Calculated properties

the reaction cyclo[C(CH2CH2)CHCHCHCHCH]* + O* → cyclo[C(CHCH2)CHCHCHCHCH]* + OH* on Ru(10-15)
functional: RPBE//rev-vdW-DF2
remark: not checked against measurements
reaction energy (each species adsorbed separately): -0.19 eV

the reaction CH3CHCH2* → CH3CHCH* + H* on Mo(321)
functional: r²SCAN+rVV10//rev-vdW-DF2
remark: not checked against measurements
reaction energy (each species adsorbed separately): -0.58 eV